With DFT (r2SCAN), we obtain for recoil-free γ-ray resonance absorption by gold-197 in RhPt2Au (P4/mmm, no. 123) a quadrupole splitting (QS) at the Au site of 0.19 mm/s, an EFG tensor eigenvalue Vzz for Au of 1.78 ×10²¹ V/m² and a gold electric field gradient (EFG) asymmetry parameter of 0.00.
With DFT (r2SCAN), we obtain for recoil-free γ-ray resonance absorption by gold-197 in Mn4Au2CN (P-3m1, no. 164) a quadrupole splitting (QS) at the Au site of -0.96 mm/s, an EFG tensor eigenvalue Vzz for Au of -8.25 ×10²¹ V/m² and a gold electric field gradient (EFG) asymmetry parameter of 0.79.
Calculations on recoil-free γ-ray resonance absorption by gold-197 in ZnAu2(SO4)4 (Fdd2, no. 43) with DFT (r2SCAN) yield a quadrupole splitting (QS) at the Au site of -0.69 mm/s, an EFG tensor eigenvalue Vzz for Au of -5.83 ×10²¹ V/m² and a gold electric field gradient (EFG) asymmetry parameter of 0.85.
Calculations on recoil-free γ-ray resonance absorption by gold-197 in NiAuO2 (R-3m, no. 166) with DFT (r2SCAN) yield a quadrupole splitting (QS) at the Au site of -2.87 mm/s, an EFG tensor eigenvalue Vzz for Au of -27.0 ×10²¹ V/m² and a gold electric field gradient (EFG) asymmetry parameter of 0.00.
With DFT (r2SCAN), we obtain for recoil-free γ-ray resonance absorption by gold-197 in AuZnIn2 (Amm2, no. 38) a quadrupole splitting (QS) at the Au site of 1.46 mm/s, an EFG tensor eigenvalue Vzz for Au of 13.7 ×10²¹ V/m² and a gold electric field gradient (EFG) asymmetry parameter of 0.25.
With DFT (r2SCAN), we obtain for recoil-free γ-ray resonance absorption by iridium-193 in La3Ir2Pt2Ge4 (Immm, no. 71) a quadrupole splitting (QS) at the Ir site of 0.48 mm/s, an EFG tensor eigenvalue Vzz for Ir of 2.69 ×10²¹ V/m² and an iridium electric field gradient (EFG) asymmetry parameter of 0.97.
With DFT (r2SCAN), we obtain for the 197Au Mössbauer spectrum of PtAg2Au (C2/m) a quadrupole splitting (QS) at the Au site of 1.44 mm/s, an EFG tensor eigenvalue Vzz for Au of 12.6 ×10²¹ V/m² and a gold electric field gradient (EFG) asymmetry parameter of 0.69.
With DFT (r2SCAN), we obtain for the 193Ir Mössbauer spectrum of Sc2IrGa2 (P4/mbm) a quadrupole splitting (QS) at the Ir site of 5.97 mm/s, an EFG tensor eigenvalue Vzz for Ir of 38.7 ×10²¹ V/m² and an iridium electric field gradient (EFG) asymmetry parameter of 0.00.
With r2SCAN+rVV10, we obtain for recoil-free γ-ray resonance absorption by iridium-193 in La4IrS3 (I4/mmm, no. 139) a quadrupole splitting (QS) at the Ir site of 7.06 mm/s, an EFG tensor eigenvalue Vzz for Ir of 45.8 ×10²¹ V/m² and an iridium electric field gradient (EFG) asymmetry parameter of 0.00.
Calculations on recoil-free γ-ray resonance absorption by iridium-193 in ZrIr4Zn2Ga (P4/mmm, no. 123) with DFT (r2SCAN) yield a quadrupole splitting (QS) at the Ir site of 0.66 mm/s, an EFG tensor eigenvalue Vzz for Ir of 4.16 ×10²¹ V/m² and an iridium electric field gradient (EFG) asymmetry parameter of 0.46.
Calculations on recoil-free γ-ray resonance absorption by gold-197 in Ca8Au2Al (C2/m, no. 12) with DFT (r2SCAN) yield a quadrupole splitting (QS) at the Au site of -0.58 mm/s, an EFG tensor eigenvalue Vzz for Au of -5.20 ×10²¹ V/m² and a gold electric field gradient (EFG) asymmetry parameter of 0.59.
Calculations on recoil-free γ-ray resonance absorption by gold-197 in Fr2AuCl5 (I4mm, no. 107) with r2SCAN+rVV10 yield a quadrupole splitting (QS) at the Au site of -1.09 mm/s, an EFG tensor eigenvalue Vzz for Au of -10.3 ×10²¹ V/m² and a gold electric field gradient (EFG) asymmetry parameter of 0.00.
With DFT (r2SCAN), we obtain for the 193Ir Mössbauer spectrum of Sc2MgIr4Ga (P4/mmm) a quadrupole splitting (QS) at the Ir site of 0.42 mm/s, an EFG tensor eigenvalue Vzz for Ir of 2.59 ×10²¹ V/m² and an iridium electric field gradient (EFG) asymmetry parameter of 0.51.
With DFT (r2SCAN), we obtain for the 193Ir Mössbauer spectrum of Mg2Ir3P (R-3m) a quadrupole splitting (QS) at the Ir site of -3.34 mm/s, an EFG tensor eigenvalue Vzz for Ir of -21.2 ×10²¹ V/m² and an iridium electric field gradient (EFG) asymmetry parameter of 0.35.
With DFT (r2SCAN), we obtain for the 193Ir Mössbauer spectrum of Ba2CdIrO6 (Fm-3m) a quadrupole splitting (QS) at the Ir site of 0.00 mm/s, an EFG tensor eigenvalue Vzz for Ir of 0.031 ×10²¹ V/m² and an iridium electric field gradient (EFG) asymmetry parameter of 0.00.
With DFT (r2SCAN), we obtain for recoil-free γ-ray resonance absorption by iridium-193 in Zr2IrSi2 (C2/m, no. 12) a quadrupole splitting (QS) at the Ir site of 2.06 mm/s, an EFG tensor eigenvalue Vzz for Ir of 12.5 ×10²¹ V/m² and an iridium electric field gradient (EFG) asymmetry parameter of 0.66.
Calculations on the 197Au Mössbauer spectrum of CoAuTe4 (P2/m) with r2SCAN+rVV10 yield a quadrupole splitting (QS) at the Au site of 2.67 mm/s, an EFG tensor eigenvalue Vzz for Au of 24.7 ×10²¹ V/m² and a gold electric field gradient (EFG) asymmetry parameter of 0.32.
Calculations on the 197Au Mössbauer spectrum of Pt2AuGa4 (C2/m) with DFT (r2SCAN) yield a quadrupole splitting (QS) at the Au site of -3.79 mm/s, an EFG tensor eigenvalue Vzz for Au of -35.7 ×10²¹ V/m² and a gold electric field gradient (EFG) asymmetry parameter of 0.03.
Calculations on recoil-free γ-ray resonance absorption by iridium-193 in IrNb3S6 (P6322, no. 182) with DFT (r2SCAN) yield a quadrupole splitting (QS) at the Ir site of -0.76 mm/s, an EFG tensor eigenvalue Vzz for Ir of -4.94 ×10²¹ V/m² and an iridium electric field gradient (EFG) asymmetry parameter of 0.00.
Calculations on recoil-free γ-ray resonance absorption by gold-197 in Zr5Au3S (P63/mcm, no. 193) with DFT (r2SCAN) yield a quadrupole splitting (QS) at the Au site of 2.38 mm/s, an EFG tensor eigenvalue Vzz for Au of 21.7 ×10²¹ V/m² and a gold electric field gradient (EFG) asymmetry parameter of 0.44.
With DFT (r2SCAN), we obtain for recoil-free γ-ray resonance absorption by gold-197 in Sc4AuAlC2 (P-6m2, no. 187) a quadrupole splitting (QS) at the Au site of 1.14 mm/s, an EFG tensor eigenvalue Vzz for Au of 10.8 ×10²¹ V/m² and a gold electric field gradient (EFG) asymmetry parameter of 0.00.
With DFT (r2SCAN), we obtain for the 197Au Mössbauer spectrum of La3IrAu (Pnma) a quadrupole splitting (QS) at the Au site of -2.31 mm/s, an EFG tensor eigenvalue Vzz for Au of -20.6 ×10²¹ V/m² and a gold electric field gradient (EFG) asymmetry parameter of 0.59.
With DFT (r2SCAN), we obtain for recoil-free γ-ray resonance absorption by gold-197 in ZrAuZn11 (C2/m, no. 12) a quadrupole splitting (QS) at the Au site of 0.99 mm/s, an EFG tensor eigenvalue Vzz for Au of 8.43 ×10²¹ V/m² and a gold electric field gradient (EFG) asymmetry parameter of 0.81.
With DFT (r2SCAN), we obtain for the 193Ir Mössbauer spectrum of Ca2CoIr2 (Immm) a quadrupole splitting (QS) at the Ir site of 2.71 mm/s, an EFG tensor eigenvalue Vzz for Ir of 17.4 ×10²¹ V/m² and an iridium electric field gradient (EFG) asymmetry parameter of 0.25.
Calculations on recoil-free γ-ray resonance absorption by gold-197 in Pt4Au (R-3m, no. 166) with DFT (r2SCAN) yield a quadrupole splitting (QS) at the Au site of -0.12 mm/s, an EFG tensor eigenvalue Vzz for Au of -1.09 ×10²¹ V/m² and a gold electric field gradient (EFG) asymmetry parameter of 0.00.
With DFT (r2SCAN), we obtain for the 193Ir Mössbauer spectrum of Ti4IrZn (P4/mmm) a quadrupole splitting (QS) at the Ir site of -1.77 mm/s, an EFG tensor eigenvalue Vzz for Ir of -11.5 ×10²¹ V/m² and an iridium electric field gradient (EFG) asymmetry parameter of 0.00.
Calculations on recoil-free γ-ray resonance absorption by iridium-193 in VIrPd2 (Amm2, no. 38) with DFT (r2SCAN) yield a quadrupole splitting (QS) at the Ir site of 1.42 mm/s, an EFG tensor eigenvalue Vzz for Ir of 9.03 ×10²¹ V/m² and an iridium electric field gradient (EFG) asymmetry parameter of 0.35.
With DFT (r2SCAN), we obtain for recoil-free γ-ray resonance absorption by gold-197 in La6RuAu2O (P21/c, no. 14) a quadrupole splitting (QS) at the Au site of -1.79 mm/s, an EFG tensor eigenvalue Vzz for Au of -15.5 ×10²¹ V/m² and a gold electric field gradient (EFG) asymmetry parameter of 0.74.
Calculations on recoil-free γ-ray resonance absorption by gold-197 in LaPtAuSi2 (P4/nmm, no. 129) with DFT (r2SCAN) yield a quadrupole splitting (QS) at the Au site of -1.71 mm/s, an EFG tensor eigenvalue Vzz for Au of -16.2 ×10²¹ V/m² and a gold electric field gradient (EFG) asymmetry parameter of 0.00.
Calculations on the 193Ir Mössbauer spectrum of RuIr2Ga4 (I4/mmm) with DFT (r2SCAN) yield a quadrupole splitting (QS) at the Ir site of -1.07 mm/s, an EFG tensor eigenvalue Vzz for Ir of -6.82 ×10²¹ V/m² and an iridium electric field gradient (EFG) asymmetry parameter of 0.33.
Calculations on recoil-free γ-ray resonance absorption by iridium-193 in La2IrAuGa (P21/m, no. 11) with DFT (r2SCAN) yield a quadrupole splitting (QS) at the Ir site of -5.39 mm/s, an EFG tensor eigenvalue Vzz for Ir of -30.7 ×10²¹ V/m² and an iridium electric field gradient (EFG) asymmetry parameter of 0.95.
Calculations on recoil-free γ-ray resonance absorption by iridium-193 in SnIrSe3 (P21/m, no. 11) with r2SCAN+rVV10 yield a quadrupole splitting (QS) at the Ir site of 1.34 mm/s, an EFG tensor eigenvalue Vzz for Ir of 8.44 ×10²¹ V/m² and an iridium electric field gradient (EFG) asymmetry parameter of 0.45.